Cu₂CaSrSb₂ (P3̄m1); r²SCAN; elastic constant (C11): 139 GPa; elastic constant (C12): 39.9 GPa; elastic constant (C13): 25.7 GPa; elastic constant (C33): 71.4 GPa; elastic constant (C44): 32.5 GPa; elastic constant (C14): 3.3 GPa
YPdPtAg (Pmmm); r²SCAN; elastic constant (C44): 53.0 GPa; elastic constant (C55): 38.5 GPa; elastic constant (C66): 79.2 GPa
InAg₂GeSe₄ (Pmn2₁); r²SCAN+rVV10; elastic constant (C11): 96.4 GPa; elastic constant (C12): 48.4 GPa; elastic constant (C13): 45.4 GPa; elastic constant (C22): 54.2 GPa; elastic constant (C23): 28.3 GPa; elastic constant (C33): 73.8 GPa
Ba3Au2In4 (C2/m); r²SCAN; elastic constant (C11): 60.8 GPa; elastic constant (C12): 33.0 GPa; elastic constant (C13): 15.5 GPa; elastic constant (C22): 68.0 GPa; elastic constant (C23): 30.5 GPa; elastic constant (C33): 63.9 GPa
CeTlP₂S₆ (P2₁/c); r²SCAN; elastic constant (C46): -6.3 GPa
BaCu3O4 (Cmmm); r²SCAN; elastic constant (C11): 288 GPa; elastic constant (C12): 111 GPa; elastic constant (C13): 34.4 GPa; elastic constant (C22): 289 GPa; elastic constant (C23): 35.4 GPa; elastic constant (C33): 70.1 GPa
C16H17NO2S (P21); r²SCAN+rVV10; elastic constant (C44): 4.6 GPa; elastic constant (C55): 4.1 GPa; elastic constant (C66): 4.3 GPa; elastic constant (C15): -0.8 GPa; elastic constant (C25): -0.1 GPa; elastic constant (C35): 2.4 GPa
Pt₃NiHf₄ (Pm); r²SCAN; elastic constant (C46): 0.8 GPa
CaSeO₄·2H₂O (C2/c); r²SCAN+rVV10; elastic constant (C44): 13.9 GPa; elastic constant (C55): 21.8 GPa; elastic constant (C66): 10.1 GPa; elastic constant (C15): -6.3 GPa; elastic constant (C25): -6.3 GPa; elastic constant (C35): -9.1 GPa
(H₃O)Na₃(UO₂)₂(SeO₃)₄·H₂O (P1̄); r²SCAN+rVV10; elastic constant (C44): 18.2 GPa; elastic constant (C55): 9.8 GPa; elastic constant (C66): 16.5 GPa; elastic constant (C14): 3.1 GPa; elastic constant (C15): 3.7 GPa; elastic constant (C16): 0.2 GPa
FeNiP (I-4m2); r²SCAN; elastic constant (C11): 250 GPa; elastic constant (C12): 106 GPa; elastic constant (C13): 85.0 GPa; elastic constant (C33): 238 GPa; elastic constant (C44): 74.2 GPa; elastic constant (C66): 95.6 GPa
Mn₃PSe₈ (R3̄m); r²SCAN+rVV10; elastic constant (C11): 132 GPa; elastic constant (C12): 24.9 GPa; elastic constant (C13): 13.7 GPa; elastic constant (C33): 34.8 GPa; elastic constant (C44): 8.4 GPa; elastic constant (C14): 1.2 GPa
C10H5Ag2N3O4 (Cc); r²SCAN+rVV10; elastic constant (C11): 67.8 GPa; elastic constant (C12): 22.9 GPa; elastic constant (C13): 47.9 GPa; elastic constant (C22): 35.8 GPa; elastic constant (C23): 21.2 GPa; elastic constant (C33): 41.3 GPa
SmMgTl (P-62m); r²SCAN; elastic constant (C11): 103 GPa; elastic constant (C12): 27.9 GPa; elastic constant (C13): 38.8 GPa; elastic constant (C33): 103 GPa; elastic constant (C44): 54.9 GPa
Nb4Co5As5 (I-4); r²SCAN; elastic constant (C11): 282 GPa; elastic constant (C12): 111 GPa; elastic constant (C13): 113 GPa; elastic constant (C33): 291 GPa; elastic constant (C44): 91.6 GPa; elastic constant (C66): 84.9 GPa
YTi(PO4)2 (C2); r²SCAN+U; elastic constant (C44): 89.3 GPa; elastic constant (C55): 66.8 GPa; elastic constant (C66): 36.8 GPa; elastic constant (C15): -12.9 GPa; elastic constant (C25): -13.5 GPa; elastic constant (C35): 3.7 GPa